DFT results

- CrNb8Mo3O32 (P1): HSE06 calculated band-gap energy 2.71 eV
- stannite-type Ag2ZnSnS4, (103)-oriented surface: r2SCAN surface energy σ 0.48 J/m^2